the gas-phase reaction Zn(NMe2) → Zn + NMe2 / a collision-limit estimate on r²SCAN-D4//PBE0-D3(BJ) (remark: not checked against measurements) / log10 of an upper bound on the high-pressure rate constant in s⁻¹ (200 °C) 10.2 / log10 of an upper bound on the high-pressure rate constant in s⁻¹ (300 °C) 11.1 / log10 of an upper bound on the high-pressure rate constant in s⁻¹ (400 °C) 11.7
gas-phase reaction Rh(iPr-amd)(chd) → Rh(chd) + iPr-amd, chd: 1,3-cyclohexadiene, iPr-amd: N,N'-diisopropylacetamidinato / a collision-limit estimate on PBE0-D3(BJ) (remark: not checked against measurements; a structure keeps a stray imaginary mode) / log10 of an upper bound on the high-pressure rate constant in s⁻¹ (200 °C) -23.5 / log10 of an upper bound on the high-pressure rate constant in s⁻¹ (300 °C) -15.7 / log10 of an upper bound on the high-pressure rate constant in s⁻¹ (400 °C) -10.2
gas-phase reaction Si(GeH3)F3 → SiF3 + GeH3 / a collision-limit estimate on ωB97M-V//PBE0-D3(BJ) (remark: not checked against measurements) / log10 of an upper bound on the high-pressure rate constant in s⁻¹ (200 °C) -18.3 / log10 of an upper bound on the high-pressure rate constant in s⁻¹ (300 °C) -12.0 / log10 of an upper bound on the high-pressure rate constant in s⁻¹ (400 °C) -7.5
gas-phase reaction Sn(SiMe3)Cl3 → SnCl3 + SiMe3 / a collision-limit estimate on PBE0-D3(BJ) (remark: not checked against measurements) / log10 of an upper bound on the high-pressure rate constant in s⁻¹ (200 °C) -13.4 / log10 of an upper bound on the high-pressure rate constant in s⁻¹ (300 °C) -7.7 / log10 of an upper bound on the high-pressure rate constant in s⁻¹ (400 °C) -3.7
gas-phase reaction HfF4(NCMe) → HfF4 + MeCN, NCMe: acetonitrile / a collision-limit estimate on CCSD(T)//PBE0-D3(BJ) (remark: not checked against measurements) / log10 of an upper bound on the high-pressure rate constant in s⁻¹ (200 °C) 8.4 / log10 of an upper bound on the high-pressure rate constant in s⁻¹ (300 °C) 9.9 / log10 of an upper bound on the high-pressure rate constant in s⁻¹ (400 °C) 11.0
the gas-phase reaction Sb(nPr)Cl2 → SbCl2 + nPr / a collision-limit estimate on CCSD(T)//PBE0-D3(BJ) (remark: not checked against measurements) / log10 of an upper bound on the high-pressure rate constant in s⁻¹ (200 °C) -7.0 / log10 of an upper bound on the high-pressure rate constant in s⁻¹ (300 °C) -2.3 / log10 of an upper bound on the high-pressure rate constant in s⁻¹ (400 °C) 0.9
gas-phase reaction InBr3(NH3) → InBr3 + NH3 / a collision-limit estimate on CCSD(T)//PBE0-D3(BJ) (remark: not checked against measurements) / log10 of an upper bound on the high-pressure rate constant in s⁻¹ (200 °C) 4.7 / log10 of an upper bound on the high-pressure rate constant in s⁻¹ (300 °C) 6.9 / log10 of an upper bound on the high-pressure rate constant in s⁻¹ (400 °C) 8.4
gas-phase reaction ReCl4 → ReCl3 + Cl / a collision-limit estimate on PBE0-D3(BJ) (remark: not checked against measurements; a ground state's spin is unsure) / log10 of an upper bound on the high-pressure rate constant in s⁻¹ (200 °C) -17.5 / log10 of an upper bound on the high-pressure rate constant in s⁻¹ (300 °C) -11.4 / log10 of an upper bound on the high-pressure rate constant in s⁻¹ (400 °C) -7.2
gas-phase reaction Ag(hfac)(py) → Ag(hfac) + pyridine, hfac: hexafluoroacetylacetonato, py: pyridine / a collision-limit estimate on ωB97M-V//PBE0-D3(BJ) (remark: not checked against measurements) / log10 of an upper bound on the high-pressure rate constant in s⁻¹ (200 °C) 6.1 / log10 of an upper bound on the high-pressure rate constant in s⁻¹ (300 °C) 8.3 / log10 of an upper bound on the high-pressure rate constant in s⁻¹ (400 °C) 9.8
gas-phase reaction [Hf(OMe)4]2 → 2 Hf(OMe)4 / a collision-limit estimate on PBE0-D3(BJ) (remark: not checked against measurements) / log10 of an upper bound on the high-pressure rate constant in s⁻¹ (200 °C) 4.1 / log10 of an upper bound on the high-pressure rate constant in s⁻¹ (300 °C) 6.5 / log10 of an upper bound on the high-pressure rate constant in s⁻¹ (400 °C) 8.2
gas-phase reaction Zr(OH)4 → Zr(OH)3 + OH / a collision-limit estimate on CCSD(T)//PBE0-D3(BJ) (remark: not checked against measurements) / log10 of an upper bound on the high-pressure rate constant in s⁻¹ (200 °C) -40.6 / log10 of an upper bound on the high-pressure rate constant in s⁻¹ (300 °C) -30.7 / log10 of an upper bound on the high-pressure rate constant in s⁻¹ (400 °C) -23.8
the gas-phase reaction SnF4(NMe3) → SnF4 + NMe3 / a collision-limit estimate on CCSD(T)//PBE0-D3(BJ) (remark: not checked against measurements) / log10 of an upper bound on the high-pressure rate constant in s⁻¹ (200 °C) 2.6 / log10 of an upper bound on the high-pressure rate constant in s⁻¹ (300 °C) 5.4 / log10 of an upper bound on the high-pressure rate constant in s⁻¹ (400 °C) 7.3